Simulation summary

Within r2SCAN meta-GGA, Al$_{5}$GaTi$_{6}$ [P2/m, monoclinic] is found to have a field gradient Vzz (Ga) of -6.91 ×10²¹ V/m², a field gradient's asymmetry (Ga) of 0.03, a quadrupole coupling size (Ga) of 28.6 MHz and a highest NQR line (Ga) of 14.3 MHz.
Within r2SCAN meta-GGA, Ba2NF [P-3m1] is found to have a field gradient Vzz (Ba) of -6.07 ×10²¹ V/m², a field gradient's asymmetry (Ba) of 0.00, a quadrupole coupling size (Ba) of 34.7 MHz, a highest NQR line (Ba) of 17.3 MHz, a field gradient Vzz (N) of 0.46 ×10²¹ V/m² and a field gradient's asymmetry (N) of 0.00.
Within r2SCAN+U+rVV10, CsCdCo2Cl8 [P-1] is found to have a field gradient Vzz (Cs) of -1.70 ×10²¹ V/m², a field gradient's asymmetry (Cs) of 0.94, a quadrupole coupling size (Cs) of 0.141 MHz, a highest NQR line (Cs) of 0.027 MHz, a field gradient Vzz (Cd) of -0.94 ×10²¹ V/m² and a field gradient's asymmetry (Cd) of 0.92.
Within r2SCAN+rVV10, Ag$_{3}$As$_{2}$FrK$_{2}$ [R$\bar{3}$m, rhombohedral] is found to have a field gradient Vzz (Ag) of -19.1 ×10²¹ V/m², a field gradient's asymmetry (Ag) of 0.05, a field gradient Vzz (As) of 4.21 ×10²¹ V/m², a field gradient's asymmetry (As) of 0.00, a quadrupole coupling size (As) of 31.7 MHz and a highest NQR line (As) of 15.8 MHz.
AuRhSc$_{2}$ [P4/mmm, tetragonal] was studied in r2SCAN meta-GGA, where its field gradient Vzz (Sc) equals -0.46 ×10²¹ V/m², its field gradient's asymmetry (Sc) equals 0.10, its quadrupole coupling size (Sc) equals 2.43 MHz, its highest NQR line (Sc) equals 0.519 MHz, its field gradient Vzz (Rh) equals 0.71 ×10²¹ V/m² and its field gradient's asymmetry (Rh) equals 0.18.
Within r2SCAN+rVV10, K$_{3}$Os(SO$_{2}$)(CN)$_{4}$·H$_{2}$O [P$\bar{1}$, triclinic] is found to have a field gradient Vzz (S) of 7.54 ×10²¹ V/m², a field gradient's asymmetry (S) of 0.31, a quadrupole coupling size (S) of 12.7 MHz and a highest NQR line (S) of 6.43 MHz.
Rh2InP [Pmmn] was studied in r2SCAN meta-GGA, where its field gradient Vzz (P) equals 2.52 ×10²¹ V/m² and its field gradient's asymmetry (P) equals 0.17.
Within r2SCAN meta-GGA, GaKO$_{6}$Ti$_{2}$ [C2/c, monoclinic] is found to have a field gradient Vzz (K) of 2.57 ×10²¹ V/m², a field gradient's asymmetry (K) of 0.24, a quadrupole coupling size (K) of 3.74 MHz, a highest NQR line (K) of 1.89 MHz, a field gradient Vzz (Ga) of -2.30 ×10²¹ V/m² and a field gradient's asymmetry (Ga) of 1.
Ca$_{3}$La$_{2}$N$_{6}$Pu [C2/m, monoclinic] was studied in r2SCAN meta-GGA, where its field gradient Vzz (La) equals 13.1 ×10²¹ V/m², its field gradient's asymmetry (La) equals 0.39, its quadrupole coupling size (La) equals 65.2 MHz and its highest NQR line (La) equals 13.8 MHz.
Within r2SCAN+U, CsLiUI6 [P-31c] is found to have a field gradient Vzz (Cs) of -4.05 ×10²¹ V/m², a field gradient's asymmetry (Cs) of 0.00, a quadrupole coupling size (Cs) of 0.336 MHz, a highest NQR line (Cs) of 0.072 MHz, a field gradient Vzz (Li) of 0.00 ×10²¹ V/m² and a field gradient Vzz (I) of 14.2 ×10²¹ V/m².
Within r2SCAN+rVV10, Br [Cmce, orthorhombic] is found to have a field gradient Vzz (Br) of 95.2 ×10²¹ V/m², a field gradient's asymmetry (Br) of 0.22, a quadrupole coupling size (Br) of 711 MHz and a highest NQR line (Br) of 358 MHz.
Within r2SCAN meta-GGA, Dy2CoGe2 [C2/m] is found to have a field gradient Vzz (Co) of 5.45 ×10²¹ V/m², a field gradient's asymmetry (Co) of 0.96, a quadrupole coupling size (Co) of 55.3 MHz and a highest NQR line (Co) of 10.7 MHz.